{"compound": "Hf0.5Zr0.5O2 (orthorhombic, (100) orientation) on SiO2 (amorphous)", "system": "Zr atom (bonded to 6 O at 2.01 to 2.29 Å; 2.2 Å from the defect's centre; 3.7 Å into the orthorhombic Hf0.5Zr0.5O2 from the interface) at an O vacancy (charge +1; spin moment 1 μB; 3.0 Å into the orthorhombic Hf0.5Zr0.5O2 from the interface) in a stack", "method": "PBEsol ΔSCF on HSE06 geometries", "remark": "atoms' shifts narrowly missed their lab check; one small model of the interface; the alloy is an ordered stand-in; includes a move of the unpaired electrons, which photoemission may not show", "final-state (screening) part of the Zr 3d shift (relative to the same atom without the defect) [eV]": -0.61}